Calculated properties

Q: What does binary-encounter-Bethe (BEB) theory on G0W0 levels//ωB97X-D3(BJ) give for gaseous HfCl4(NHMe2) (name: tetrachloro(dimethylamine)hafnium) (remark: not checked against measurements)?
A: The total ionization cross section at an incident electron energy of 12 eV is 0.308 Å², the total ionization cross section at an incident electron energy of 15 eV is 3.56 Å², the total ionization cross section at an incident electron energy of 20 eV is 9.86 Å², the total ionization cross section at an incident electron energy of 30 eV is 18.4 Å², the total ionization cross section at an incident electron energy of 50 eV is 25.0 Å² and the total ionization cross section at an incident electron energy of 70 eV is 26.2 Å².

Q: What does binary-encounter-Bethe (BEB) theory on G0W0 levels//ωB97X-D3(BJ) give for gaseous CH3C≡CH (name: propyne) (remark: not checked against measurements)?
A: The total ionization cross section at an incident electron energy of 12 eV is 0.345 Å², the total ionization cross section at an incident electron energy of 15 eV is 1.05 Å², the total ionization cross section at an incident electron energy of 20 eV is 2.64 Å², the total ionization cross section at an incident electron energy of 30 eV is 5.06 Å², the total ionization cross section at an incident electron energy of 50 eV is 7.01 Å² and the total ionization cross section at an incident electron energy of 70 eV is 7.39 Å².

Q: What does binary-encounter-Bethe (BEB) theory on G0W0 levels//ωB97X-D3(BJ) give for gaseous HfCl3(OEt) (name: trichloro(ethoxo)hafnium) (remark: not checked against measurements)?
A: The total ionization cross section at an incident electron energy of 12 eV is 0.115 Å², the total ionization cross section at an incident electron energy of 15 eV is 2.58 Å², the total ionization cross section at an incident electron energy of 20 eV is 7.66 Å², the total ionization cross section at an incident electron energy of 30 eV is 14.6 Å², the total ionization cross section at an incident electron energy of 50 eV is 20.1 Å² and the total ionization cross section at an incident electron energy of 70 eV is 21.3 Å².

Q: What does binary-encounter-Bethe (BEB) theory on G0W0 levels//ωB97X-D3(BJ) give for gaseous MgCl(OMe) (name: chloro(methoxo)magnesium) (remark: not checked against measurements)?
A: The total ionization cross section at an incident electron energy of 12 eV is 0.407 Å², the total ionization cross section at an incident electron energy of 15 eV is 1.84 Å², the total ionization cross section at an incident electron energy of 20 eV is 4.50 Å², the total ionization cross section at an incident electron energy of 30 eV is 7.96 Å², the total ionization cross section at an incident electron energy of 50 eV is 10.6 Å² and the total ionization cross section at an incident electron energy of 70 eV is 11.1 Å².

Task: estimate the binary-encounter-Bethe (BEB) theory on Hartree-Fock orbitals with an ωB97M-V threshold result for gaseous ZnH(OH) (name: hydrido(hydroxo)zinc) (remark: not checked against measurements).
Answer: total ionization cross section at an incident electron energy of 12 eV 0.0694 Å²

Task: estimate the binary-encounter-Bethe (BEB) theory on Hartree-Fock orbitals with an ωB97M-V threshold result for gaseous SbCl2(OtBu) (name: (tert-butoxo)dichloroantimony) (remark: not checked against measurements).
Answer: total ionization cross section at an incident electron energy of 12 eV 0.588 Å², total ionization cross section at an incident electron energy of 15 eV 2.56 Å², total ionization cross section at an incident electron energy of 20 eV 7.54 Å², total ionization cross section at an incident electron energy of 30 eV 14.7 Å², total ionization cross section at an incident electron energy of 50 eV 20.7 Å² and total ionization cross section at an incident electron energy of 70 eV 21.9 Å²

Q: What does binary-encounter-Bethe (BEB) theory on Hartree-Fock orbitals with an ωB97M-V threshold give for gaseous TaOCl3 (name: trichlorooxotantalum) (remark: not checked against measurements)?
A: The total ionization cross section at an incident electron energy of 12 eV is 0.00418 Å² and the total ionization cross section at an incident electron energy of 15 eV is 0.818 Å².